Computed values

We ran PET-OMAD-S (machine-learned potential) on the (100) surface of IrIn3 [Pnma] (11.2 Å film) and found that its surface energy is 1.1 J/m².
We ran DFT-HSE06 on Si on the In site (Si_In) in La₄InGa₂ [R3̄m] (sublattice concentration 1/4) and found that its substitution energy is -0.2 eV.
We ran DFT-r2SCAN on Ta₄GaC₃ [P6₃/mmc] and found that its density of states within about 0.4 eV of the Fermi level is 0.293 states/eV per atom.
When the neutral Cd vacancy (V_Cd) (site 2 of 2) in ordered Mg₀.₄Cd₀.₄Zn₀.₂Te [Cm] (40-atom cell, μ_i = μ_i(pure element)) is calculated with DFT (LDA) (remark: doubtful: it includes the strain energy of another functional's geometry), the formation energy is 2.8 eV.